NbS6Se2V3 (Pmm2) was studied in r²SCAN+rVV10, where its field gradient Vzz (Nb) equals -10.5 ×10²¹ V/m², its field gradient's asymmetry (Nb) equals 0.15, its quadrupole coupling size (Nb) equals 81.5 MHz, its highest NQR line (Nb) equals 13.5 MHz, its field gradient Vzz (Se) equals -9.93 ×10²¹ V/m² and its field gradient's asymmetry (Se) equals 0.01. Cd2Er (P6/mmm) was studied in DFT (r2SCAN), where its mean Bader basin volume (Er) equals 18.6 Å³ and its mean Bader basin volume (Cd) equals 26.0 Å³.